Computed values

Formula	Space group	Theory	Remark	Total magnetic moment per atom [μB per atom]
orthorhombic FeCrO(PO4)	Pnma, orthorhombic	r²SCAN+U	-	0.1
orthorhombic Cs3TaTe4	Pnma, orthorhombic	r²SCAN+rVV10	-	0.0
trigonal KSc20As16Te8	P-3m1, trigonal	DFT-r2SCAN	-	0.0
monoclinic LiGdCu8Cd2Sn4Se4S12	Pm, monoclinic	DFT-r2SCAN	the magnetic order is undecided	0.2
orthorhombic Hf2ZnN	Cmcm, orthorhombic	DFT-r2SCAN	-	0.0
orthorhombic PrTh3Al8	Pmmn, orthorhombic	DFT-r2SCAN	4f moments left out	0.0
monoclinic PbSi2O5	P2_1/c, monoclinic	DFT-HSE06	-	0.0
monoclinic Ca2Zr4C3O3	P2_1/m, monoclinic	DFT-r2SCAN	-	0.0